Relaxed structures from a DFT study of interstitial H near the interface of Al2O3 on Si(001)

They can include metastable forms and reference structures, such as a clean host or a free molecule. Learned potentials proposed many of the starting structures, and made any amorphous part.

A periodic cell (Al54H5O93Si104, charge -1), relaxed in r2SCAN:
256
Lattice="10.8885 0 0 0 10.8885 0 0.0498 0.3116 31.9149" pbc="T T T"
O 4.06 7.105 0.082
Si 8.36 2.565 0.515
Si 0.228 5.298 0.516
Si 5.109 5.914 0.542
Si 7.717 8.771 0.633
Si 5.985 10.405 0.644
Si 10.686 0.448 0.698
Si 2.54 3.202 0.695
Si 3.058 8.253 0.696
Si 6.856 1.379 1.837
Si 1.363 6.981 1.773
Si 6.795 6.97 1.845
Si 9.552 4.152 1.851
Si 9.485 9.71 1.858
Si 1.405 1.568 1.958
Si 4.082 4.35 1.981
Si 4.269 9.656 2.071
Si 8.201 5.585 3.145
Si 10.89 8.311 3.148
Si 2.806 0.179 3.244
Si 5.473 2.847 3.156
Si 8.185 0.13 3.321
Si 10.874 2.863 3.315
Si 2.685 5.68 3.296
Si 5.534 8.242 3.404
Si 6.845 4.217 4.536
Si 1.387 9.673 4.544
Si 4.132 1.538 4.623
Si 1.363 4.262 4.645
Si 9.546 6.946 4.564
Si 9.545 1.495 4.677
Si 4.08 6.942 4.696
Si 6.868 9.655 4.715
Si 0.047 0.126 5.965
Si 5.463 0.161 6.003
Si 2.751 2.883 5.974
Si 8.177 2.882 5.977
Si 5.477 5.548 5.954
Si 10.889 5.616 5.986
Si 2.722 8.338 5.981
Si 8.235 8.277 6.011
Si 1.398 1.495 7.329
Si 4.122 4.218 7.333
Si 9.545 4.235 7.341
Si 6.839 6.914 7.333
Si 1.385 6.961 7.346
Si 4.088 9.682 7.347
Si 9.592 9.662 7.344
Si 6.84 1.513 7.359
Si 2.741 0.14 8.712
Si 8.224 0.139 8.691
Si 0.017 2.847 8.688
Si 5.467 2.871 8.707
Si 2.767 5.586 8.681
Si 8.197 5.583 8.713
Si 0.043 8.319 8.717
Si 5.466 8.293 8.682
Si 4.107 1.498 10.049
Si 1.394 4.221 10.032
Si 6.856 9.658 10.038
Si 9.558 1.491 10.098
Si 6.843 4.221 10.075
Si 4.123 6.927 10.073
Si 9.553 6.971 10.058
Si 1.387 9.674 10.103
Si 5.514 0.168 11.364
Si 2.731 2.84 11.385
Si 8.168 2.845 11.442
Si 0.036 5.605 11.368
Si 5.527 5.604 11.44
Si 2.751 8.283 11.419
Si 8.197 8.311 11.436
Si 10.905 0.134 11.481
Si 4.153 4.165 12.691
Si 9.532 4.28 12.708
Si 4.177 9.672 12.672
Si 1.4 1.508 12.815
Si 6.83 1.466 12.84
Si 1.375 6.92 12.783
Si 6.9 6.95 12.856
Si 9.508 9.67 12.855
Si 2.817 5.508 14.002
Si 10.839 2.932 14.055
Si 5.522 8.406 14.1
Si 2.849 10.974 14.055
Si 5.444 2.843 14.161
Si 8.267 5.56 14.227
Si 10.868 8.26 14.165
Si 8.146 11.026 14.284
Si 4.139 6.959 15.262
Si 1.438 4.187 15.364
Si 1.43 9.659 15.368
Si 9.493 1.651 15.527
Si 6.819 4.185 15.533
Si 4.09 1.456 15.554
Si 9.585 6.929 15.692
Si 6.758 9.668 15.719
Si 0.468 0.601 16.408
Si 2.158 2.279 16.554
Si 5.679 5.893 16.642
Si 2.661 8.124 16.615
Si 0.513 5.8 16.752
Si 7.947 2.724 17.033
Si 7.957 8.083 17.032
Si 5.584 0.421 17.081
O 1.567 7.007 17.201
O 6.834 6.888 17.331
O 6.957 1.377 17.517
H 0.167 0.319 17.846
H 4.88 5.348 17.759
O 3.585 8.718 17.794
O 2.195 2.358 18.229
O 0.422 5.03 18.208
O 8.502 8.739 18.409
O 8.272 3.336 18.477
O 5.192 0.37 18.736
Al 1.08 3.622 19.226
Al 1.611 0.851 19.253
O 1.515 10.023 19.296
Al 7.018 0.89 19.39
Al 3.722 8.28 19.45
O 8.782 0.611 19.601
O 2.522 4.674 19.572
O 5.423 7.624 19.605
O 0.351 2.054 19.687
Al 1.17 6.048 19.719
O 5.453 4.686 19.832
O 7.931 5.616 19.854
Al 8.647 9.641 19.926
Al 6.27 6.167 20
O 2.253 7.472 20.017
Al 7.615 3.779 20.129
O 10.697 7.206 20.086
O 6.581 2.285 20.326
O 6.91 10.175 20.334
Al 4.436 0.212 20.408
Al 0.861 8.776 20.352
O 2.89 1.054 20.497
Al 9.831 1.609 20.618
Al 3.922 4.423 20.556
O 0.313 4.677 20.579
Al 9.126 6.639 20.687
O 4.279 9.406 20.707
O 10.172 9.628 20.807
Al 6.019 8.721 20.965
O 8.084 8.11 21.084
O 9.07 3.143 21.158
O 4.139 3.038 21.63
O 6.122 6.609 21.772
O 5.216 0.732 21.934
O 10.602 0.936 22.048
O 3.418 5.493 21.989
Al 2.821 1.897 22.05
Al 5.854 2.496 22.061
O 6.932 4.051 22.061
Al 10.435 4.441 22.127
O 1.383 9.213 22.114
O 9.091 5.701 22.224
O 1.531 3.102 22.383
Al 10.654 10.04 22.512
Al 4.663 6.465 22.731
O 6.213 9.134 22.737
O 7.372 1.664 22.914
Al 8.215 8.442 22.877
Al 6.667 10.929 22.907
Al 8.329 3.119 22.965
Al 2.18 4.642 22.955
O 0.725 5.601 23.056
Al 7.229 5.577 23.082
O 10.003 8.31 23.178
O 2.183 0.885 23.333
O 3.986 7.957 23.259
O 8.341 10.207 23.279
O 10.073 3.18 23.441
Al 2.432 8.764 23.406
Al 0.435 1.825 23.496
Al 10.909 6.991 23.937
O 7.667 7.148 23.949
O 5.303 2.727 23.979
O 5.493 5.577 23.978
O 7.958 4.355 24.31
Al 4.989 9.171 24.266
O 10.757 10.816 24.252
O 3 4.127 24.412
O 5.73 10.823 24.504
O 1.469 7.838 24.571
Al 4.758 4.21 24.692
O 3.201 9.745 24.736
Al 9.149 10.454 24.848
Al 2.139 0.447 25.087
Al 5.071 1.418 25.094
O 1.04 2.067 25.289
O 10.255 6.174 25.355
Al 8.879 5.072 25.591
Al 7.422 7.677 25.631
O 5.734 8.284 25.631
O 3.443 1.576 25.708
O 8.602 9.013 25.726
Al 2.314 3.174 25.842
O 8.531 0.546 26.226
Al 2.017 8.453 26.185
O 1.437 10.231 26.44
O 4.505 4.351 26.472
O 1.855 4.927 26.518
O 7.735 6.113 26.454
O 5.868 1.989 26.585
O 3.485 7.431 26.737
O 9.892 4.235 26.802
Al 0.298 5.761 26.901
Al 3.391 5.701 27.05
Al 7.359 1.373 27.202
O 0.82 7.537 27.184
Al 5.19 8.098 27.384
Al 8.256 9.758 27.377
O 2.751 2.922 27.738
Al 4.727 2.891 27.669
O 7.244 8.321 27.698
Al 0.426 10.865 27.762
Al 9.699 2.994 27.989
O 9.957 9.728 27.995
O 7.98 2.679 28.143
Al 7.628 6.619 28.179
O 10.62 1.522 28.335
O 5.664 6.56 28.266
O 4.648 9.447 28.285
O 7.061 10.915 28.298
O 9.448 6.918 28.54
Al 10.682 8.138 28.51
O 0.531 5.257 28.67
O 4.436 1.374 28.802
O 3.327 5.296 28.838
Al 2.695 1.577 28.947
O 5.612 3.795 28.936
Al 1.91 4.224 28.919
O 1.83 10.957 28.928
Al 5.416 10.756 29.025
O 7.969 5.246 29.288
Al 5.011 5.416 29.421
Al 7.296 3.658 29.508
Al 9.822 5.427 29.614
O 9.923 3.539 29.665
O 1.636 2.706 29.886
O 0.637 8.597 29.897
Al 10.841 2.082 30.203
Al 1.458 9.968 30.391
O 5.299 10.656 30.887
O 0.454 0.436 31.047
O 5.535 5.551 31.035
H 4.38 10.276 31.042
O 7.532 3.1 31.096
H 8.118 8.721 31.136
O 10.296 6.041 31.152
O 2.833 9.632 31.37
H 3.41 2.889 31.526
O 9.78 1.971 31.806
O 1.492 4.565 31.901

A periodic cell (Al54H5O93Si104, net moment 1 μB), relaxed in r2SCAN:
256
Lattice="10.8885 0 0 0 10.8885 0 0.0498 0.3116 31.9149" pbc="T T T"
O 1.339 4.139 0.076
O 4.019 7.065 0.112
H 2.804 1.916 0.217
Si 2.81 3.411 0.246
Si 8.348 2.565 0.543
Si 0.194 5.265 0.542
Si 5.148 5.94 0.527
Si 5.985 10.412 0.487
Si 7.718 8.749 0.632
Si 10.667 0.425 0.683
Si 3.027 8.23 0.71
Si 6.851 1.314 1.833
Si 1.363 6.934 1.794
Si 9.519 4.154 1.884
Si 4.116 4.317 1.925
Si 6.8 6.984 1.857
Si 9.475 9.674 1.866
Si 4.29 9.66 1.995
Si 1.3 1.44 2.108
Si 5.49 2.81 3.129
Si 8.173 5.577 3.176
Si 0.014 8.29 3.162
Si 2.826 0.113 3.261
Si 8.193 0.116 3.338
Si 2.696 5.615 3.267
Si 10.845 2.868 3.353
Si 5.521 8.261 3.38
Si 6.819 4.192 4.54
Si 4.139 1.521 4.598
Si 1.373 4.238 4.642
Si 9.541 6.941 4.564
Si 1.391 9.635 4.562
Si 9.53 1.481 4.696
Si 4.082 6.921 4.652
Si 6.865 9.632 4.708
Si 5.467 5.54 5.947
Si 0.052 0.107 5.964
Si 5.473 0.144 5.992
Si 2.753 2.858 5.965
Si 8.156 2.871 5.986
Si 10.897 5.6 5.973
Si 2.728 8.295 5.979
Si 8.229 8.269 6.014
Si 1.396 1.48 7.33
Si 4.112 4.209 7.328
Si 9.54 4.226 7.333
Si 6.828 6.903 7.331
Si 4.094 9.658 7.334
Si 9.589 9.652 7.345
Si 6.824 1.502 7.367
Si 1.379 6.944 7.352
Si 2.74 0.119 8.704
Si 8.219 0.13 8.694
Si 0.015 2.845 8.682
Si 5.457 2.869 8.706
Si 2.76 5.572 8.688
Si 8.193 5.572 8.71
Si 0.04 8.311 8.716
Si 5.468 8.287 8.683
Si 4.102 1.49 10.038
Si 1.384 4.211 10.032
Si 6.85 9.649 10.039
Si 9.557 1.49 10.089
Si 6.834 4.212 10.07
Si 4.121 6.923 10.068
Si 9.55 6.964 10.052
Si 1.382 9.66 10.096
Si 5.507 0.161 11.367
Si 2.728 2.83 11.387
Si 8.164 2.841 11.443
Si 0.029 5.598 11.372
Si 5.523 5.596 11.444
Si 2.749 8.277 11.424
Si 8.196 8.305 11.44
Si 10.905 0.124 11.478
Si 4.147 4.16 12.693
Si 9.526 4.276 12.714
Si 4.17 9.671 12.678
Si 1.39 1.504 12.814
Si 6.818 1.465 12.84
Si 1.367 6.918 12.786
Si 6.89 6.951 12.859
Si 9.507 9.665 12.855
Si 2.81 5.504 14.01
Si 10.831 2.928 14.063
Si 5.517 8.409 14.108
Si 2.842 10.976 14.066
Si 5.435 2.846 14.168
Si 8.26 5.558 14.234
Si 10.864 8.261 14.173
Si 8.139 11.02 14.284
Si 4.136 6.959 15.263
Si 1.431 4.179 15.369
Si 1.421 9.663 15.376
Si 9.487 1.646 15.528
Si 6.811 4.182 15.539
Si 4.089 1.456 15.563
Si 9.585 6.928 15.694
Si 6.753 9.668 15.728
Si 0.447 0.595 16.427
Si 2.151 2.272 16.576
Si 5.671 5.891 16.65
Si 2.663 8.129 16.62
Si 0.51 5.795 16.764
Si 7.943 2.722 17.045
Si 7.96 8.085 17.039
Si 5.582 0.421 17.104
O 1.565 7.008 17.174
O 6.839 6.885 17.302
O 6.957 1.376 17.516
H 4.87 5.349 17.764
O 3.597 8.716 17.788
H 0.133 0.306 17.855
O 2.207 2.351 18.238
O 0.428 5.028 18.209
O 8.51 8.744 18.403
O 8.278 3.352 18.471
O 5.184 0.371 18.742
Al 1.078 3.629 19.25
Al 1.623 0.855 19.291
O 1.522 10.03 19.274
Al 7.025 0.889 19.414
Al 3.748 8.275 19.45
O 8.788 0.615 19.601
O 2.524 4.677 19.575
O 5.451 7.634 19.581
O 0.35 2.056 19.677
Al 1.181 6.054 19.744
O 5.449 4.705 19.82
O 7.941 5.627 19.854
Al 8.656 9.64 19.934
Al 6.279 6.174 20.012
O 2.267 7.478 20
Al 7.631 3.789 20.143
O 10.71 7.212 20.085
O 6.588 2.3 20.318
O 6.914 10.168 20.322
Al 4.441 0.204 20.43
Al 0.876 8.787 20.351
O 2.899 1.053 20.518
Al 9.837 1.611 20.625
Al 3.928 4.436 20.562
O 0.31 4.685 20.581
Al 9.14 6.643 20.7
O 4.293 9.395 20.713
O 10.19 9.638 20.796
Al 6.039 8.707 20.98
O 8.102 8.119 21.088
O 9.08 3.145 21.155
O 4.152 3.045 21.621
O 6.12 6.645 21.767
O 5.238 0.737 21.931
O 10.63 0.942 22.038
O 3.428 5.509 21.987
Al 2.832 1.919 22.062
Al 5.865 2.508 22.066
O 6.944 4.07 22.051
Al 10.457 4.448 22.145
O 1.399 9.223 22.105
O 9.103 5.7 22.228
O 1.543 3.126 22.375
Al 10.663 10.046 22.511
Al 4.671 6.48 22.74
O 6.238 9.147 22.745
O 7.385 1.679 22.903
Al 8.23 8.457 22.89
Al 6.688 10.94 22.911
Al 8.343 3.13 22.967
Al 2.195 4.658 22.965
O 0.74 5.618 23.056
Al 7.245 5.587 23.095
O 10.019 8.315 23.174
O 8.376 10.231 23.247
O 2.197 0.903 23.335
O 4.001 7.973 23.264
O 10.088 3.179 23.441
Al 2.449 8.785 23.406
Al 0.446 1.818 23.508
Al 0.038 7.004 23.949
O 5.313 2.738 23.962
O 5.51 5.581 23.97
O 7.679 7.158 23.954
O 10.773 10.835 24.24
O 7.974 4.359 24.306
Al 5.005 9.188 24.278
O 3.018 4.141 24.413
O 5.759 10.84 24.506
O 1.484 7.86 24.572
Al 4.778 4.217 24.696
O 3.226 9.773 24.722
Al 9.158 10.501 24.834
Al 2.172 0.462 25.089
Al 5.1 1.436 25.093
O 1.063 2.075 25.293
O 10.273 6.172 25.359
Al 8.894 5.071 25.593
Al 7.429 7.691 25.644
O 5.741 8.301 25.641
O 3.47 1.593 25.703
O 8.582 9.061 25.693
Al 2.337 3.184 25.845
O 8.579 0.624 26.185
Al 2.028 8.461 26.192
O 7.742 6.108 26.441
O 1.461 10.243 26.436
O 4.517 4.362 26.47
O 1.868 4.934 26.527
O 5.902 2.039 26.563
O 3.499 7.461 26.733
O 9.895 4.237 26.817
Al 0.304 5.761 26.917
Al 3.412 5.728 27.03
Al 7.379 1.389 27.179
O 0.832 7.539 27.183
Al 5.211 8.125 27.408
Al 8.252 9.772 27.357
O 2.763 2.921 27.735
Al 4.751 2.892 27.674
O 7.283 8.305 27.674
Al 0.432 10.879 27.743
Al 9.697 2.995 28.004
O 9.961 9.74 27.951
O 7.984 2.665 28.181
Al 7.638 6.602 28.167
O 7.074 10.904 28.215
O 10.64 1.535 28.342
O 5.686 6.564 28.256
O 4.7 9.445 28.36
O 9.47 6.894 28.517
Al 10.665 8.149 28.477
O 0.549 5.234 28.686
O 4.456 1.375 28.77
O 3.341 5.34 28.804
Al 2.726 1.558 28.94
Al 1.955 4.22 28.876
O 1.821 10.956 28.936
O 5.617 3.81 28.953
Al 5.471 10.767 29.109
O 7.992 5.235 29.283
Al 5.017 5.436 29.42
Al 7.297 3.659 29.527
Al 9.837 5.42 29.614
O 9.928 3.526 29.695
O 1.673 2.706 29.892
O 0.568 8.604 29.891
Al 10.876 2.093 30.191
Al 1.419 9.957 30.378
O 5.697 10.913 30.834
H 3.59 4.052 30.901
O 0.425 0.451 31.048
O 5.626 5.648 31.011
O 7.525 3.163 31.148
O 10.281 6.018 31.177
H 8.178 8.668 31.165
O 2.635 9.603 31.498
O 9.77 1.975 31.886

A periodic cell (Al54H5O93Si104, net moment 1 μB), relaxed in r2SCAN:
256
Lattice="10.8885 0 0 0 10.8885 0 0.0498 0.3116 31.9149" pbc="T T T"
O 1.436 4.243 0.007
O 4.059 7.101 0.085
Si 8.367 2.564 0.508
Si 0.226 5.294 0.515
Si 5.109 5.909 0.534
Si 7.72 8.76 0.623
Si 5.98 10.394 0.64
Si 10.694 0.444 0.685
Si 2.541 3.191 0.691
Si 3.058 8.252 0.688
Si 6.855 1.374 1.827
Si 1.362 6.981 1.768
Si 6.795 6.966 1.839
Si 9.55 4.152 1.851
Si 9.483 9.709 1.85
Si 1.408 1.56 1.959
Si 4.082 4.345 1.973
Si 4.265 9.649 2.071
Si 5.477 2.844 3.149
Si 8.199 5.582 3.146
Si 10.892 8.313 3.144
Si 2.806 0.173 3.249
Si 8.181 0.124 3.317
Si 10.873 2.857 3.312
Si 2.685 5.676 3.289
Si 5.534 8.237 3.4
Si 6.841 4.214 4.533
Si 1.383 9.669 4.543
Si 4.136 1.54 4.614
Si 1.359 4.258 4.635
Si 9.546 6.95 4.556
Si 9.54 1.494 4.668
Si 4.079 6.941 4.687
Si 6.864 9.649 4.71
Si 5.473 5.546 5.95
Si 0.041 0.124 5.959
Si 5.465 0.158 5.997
Si 2.748 2.882 5.965
Si 8.174 2.881 5.971
Si 10.889 5.615 5.976
Si 2.722 8.335 5.976
Si 8.232 8.277 6.006
Si 1.391 1.497 7.321
Si 4.116 4.218 7.327
Si 9.542 4.236 7.333
Si 6.832 6.915 7.327
Si 1.38 6.961 7.34
Si 4.087 9.681 7.34
Si 9.588 9.662 7.34
Si 6.835 1.515 7.352
Si 2.735 0.14 8.704
Si 8.22 0.14 8.688
Si 0.013 2.852 8.681
Si 5.462 2.874 8.7
Si 2.762 5.587 8.678
Si 8.192 5.582 8.707
Si 0.039 8.319 8.711
Si 5.463 8.297 8.677
Si 4.103 1.501 10.038
Si 1.386 4.223 10.027
Si 6.849 9.659 10.034
Si 9.556 1.496 10.09
Si 6.835 4.221 10.068
Si 4.12 6.932 10.067
Si 9.55 6.972 10.05
Si 1.38 9.672 10.095
Si 5.505 0.168 11.363
Si 2.728 2.841 11.383
Si 8.163 2.847 11.44
Si 0.029 5.604 11.368
Si 5.521 5.603 11.439
Si 2.747 8.286 11.419
Si 8.193 8.312 11.434
Si 10.901 0.131 11.476
Si 4.147 4.167 12.691
Si 9.526 4.281 12.709
Si 4.168 9.677 12.674
Si 1.391 1.51 12.808
Si 6.819 1.471 12.836
Si 1.366 6.924 12.78
Si 6.89 6.955 12.853
Si 9.504 9.67 12.852
Si 2.809 5.51 14.007
Si 10.83 2.933 14.06
Si 5.514 8.411 14.104
Si 2.84 10.979 14.062
Si 5.435 2.85 14.165
Si 8.259 5.561 14.231
Si 10.861 8.264 14.17
Si 8.138 11.025 14.281
Si 4.134 6.963 15.263
Si 1.431 4.185 15.367
Si 1.419 9.664 15.373
Si 9.486 1.649 15.527
Si 6.81 4.186 15.538
Si 4.088 1.46 15.56
Si 9.582 6.93 15.694
Si 6.753 9.668 15.723
Si 0.451 0.6 16.421
Si 2.151 2.277 16.569
Si 5.67 5.893 16.649
Si 2.657 8.129 16.62
Si 0.508 5.796 16.763
Si 7.94 2.723 17.042
Si 7.956 8.085 17.037
Si 5.579 0.419 17.095
O 1.562 7.007 17.185
O 6.833 6.888 17.314
O 6.952 1.375 17.516
H 4.869 5.354 17.766
O 3.586 8.718 17.794
H 0.147 0.321 17.855
O 2.195 2.351 18.237
O 0.424 5.027 18.213
O 8.501 8.742 18.408
O 8.268 3.342 18.478
O 5.185 0.367 18.74
Al 1.077 3.621 19.243
Al 1.613 0.849 19.278
O 1.512 10.023 19.286
Al 7.018 0.887 19.403
Al 3.73 8.275 19.451
O 8.781 0.612 19.602
O 2.522 4.67 19.576
O 5.432 7.625 19.592
O 0.348 2.052 19.691
Al 1.173 6.046 19.736
O 5.451 4.688 19.829
O 7.931 5.619 19.854
Al 8.647 9.64 19.932
Al 6.269 6.167 20.005
O 2.256 7.472 20.01
Al 7.613 3.782 20.139
O 10.699 7.204 20.088
O 6.579 2.287 20.326
O 6.907 10.171 20.332
Al 4.437 0.203 20.422
Al 0.863 8.777 20.352
O 2.893 1.049 20.509
Al 9.829 1.608 20.625
Al 3.923 4.423 20.561
O 0.312 4.675 20.586
Al 9.127 6.64 20.691
O 4.283 9.396 20.712
O 10.176 9.63 20.805
Al 6.026 8.71 20.972
O 8.087 8.113 21.085
O 9.069 3.143 21.16
O 4.142 3.037 21.632
O 6.117 6.624 21.768
O 5.219 0.73 21.939
O 10.606 0.935 22.05
O 3.418 5.495 21.99
Al 2.827 1.898 22.061
Al 5.856 2.496 22.066
O 6.932 4.056 22.06
Al 10.436 4.443 22.136
O 1.387 9.213 22.111
O 9.09 5.701 22.226
O 1.537 3.103 22.389
Al 10.658 10.039 22.513
Al 4.662 6.468 22.734
O 6.221 9.135 22.741
O 7.373 1.666 22.914
Al 8.217 8.446 22.881
Al 6.671 10.929 22.913
Al 8.33 3.12 22.969
Al 2.181 4.644 22.961
O 0.727 5.603 23.057
Al 7.232 5.579 23.087
O 10.006 8.311 23.177
O 2.184 0.882 23.334
O 3.989 7.961 23.261
O 8.347 10.21 23.281
O 10.075 3.179 23.443
Al 2.436 8.766 23.406
Al 0.436 1.823 23.499
Al 10.913 6.994 23.939
O 5.304 2.729 23.979
O 5.497 5.578 23.974
O 7.67 7.149 23.951
O 7.96 4.356 24.311
Al 4.992 9.171 24.27
O 10.763 10.815 24.253
O 3.002 4.136 24.421
O 5.736 10.823 24.508
O 1.472 7.84 24.571
Al 4.763 4.213 24.693
O 3.205 9.744 24.739
Al 9.157 10.453 24.851
Al 2.142 0.443 25.086
Al 5.076 1.418 25.092
O 1.042 2.065 25.291
O 10.261 6.174 25.356
Al 8.883 5.074 25.591
Al 7.427 7.679 25.633
O 5.739 8.287 25.635
O 3.447 1.574 25.701
O 8.609 9.013 25.729
Al 2.321 3.166 25.839
O 8.542 0.546 26.23
Al 2.022 8.454 26.184
O 1.44 10.231 26.441
O 4.518 4.354 26.473
O 1.86 4.916 26.548
O 7.741 6.116 26.457
O 5.873 1.986 26.585
O 3.491 7.434 26.736
O 9.895 4.239 26.804
Al 0.299 5.765 26.903
Al 3.404 5.705 27.047
Al 7.365 1.372 27.201
O 0.825 7.538 27.187
Al 5.196 8.101 27.387
Al 8.264 9.758 27.38
O 2.766 2.911 27.729
Al 4.737 2.891 27.667
O 7.247 8.325 27.703
Al 0.429 10.87 27.755
Al 9.7 2.996 27.988
O 9.964 9.731 28.003
O 7.983 2.678 28.143
Al 7.633 6.622 28.18
O 10.627 1.528 28.335
O 5.669 6.561 28.267
O 4.652 9.442 28.302
O 7.068 10.916 28.302
O 9.45 6.925 28.548
Al 10.689 8.14 28.514
O 0.528 5.26 28.675
O 4.445 1.374 28.81
O 3.333 5.295 28.834
Al 2.704 1.578 28.944
O 5.618 3.792 28.938
Al 1.914 4.225 28.871
O 1.834 10.96 28.926
Al 5.424 10.758 29.022
O 7.972 5.248 29.291
Al 5.015 5.413 29.415
Al 7.303 3.658 29.505
Al 9.823 5.429 29.613
O 9.92 3.538 29.669
O 1.645 2.718 29.874
O 0.642 8.59 29.907
Al 10.855 2.09 30.19
Al 1.465 9.967 30.38
O 5.306 10.661 30.897
O 0.461 0.439 31.043
O 5.537 5.547 31.033
H 4.384 10.286 31.044
O 7.532 3.102 31.1
H 8.114 8.718 31.124
O 10.29 6.038 31.159
O 2.834 9.641 31.375
H 3.406 2.87 31.526
O 9.788 1.973 31.816
